Computed values

NaZn4P3 (R-3m), carriers: holes, per-atom: 0.1 by GGA-PBEsol → T$_{c}$ at a hole doping level of 0.1 per atom 0.6 K, superconducting critical temperature T$_{c}$ at a hole doping of 0.1 per atom (anisotropic theory) 0.6 K, λ$_{ep}$ (hole-doped, 0.1 h⁺/atom) 0.42, logarithmic average phonon frequency ω$_{log}$ at 0.1 holes per atom 11.0 meV